Cl3Cs2I3Th (R3, rhombohedral) | HSE06 hybrid DFT | theoretical band gap: 4.8 eV
KLuTi2O6 (R3) | r²SCAN+U | theoretical band gap: 3.7 eV
K2LiScP2 (Ibam) | DD-r²SCANH | theoretical band gap: 2.6 eV
lithium auride (F-43m, cubic) | DFT (PBE) | theoretical band gap: 1.4 eV